InGaZnO4 in the amorphous state, H atom (neighbours Zn at 1.69 Å (which has 4 O), Ga at 2.18 Å (4 O); nearest O at 2.23 and 2.27 Å) at interstitial H (charge 0; as H on metal; nearest metals Zn at 1.7 Å, Ga at 2.2 Å, Zn at 2.8 Å, Ga at 2.8 Å and Ga at 3.0 Å)
functional: DFT (r2SCAN)
remark: a learned potential made the glass; this form is never the stable one in HSE06
spin-up minus spin-down s-electron count in the atomic PAW sphere: 0.211 electrons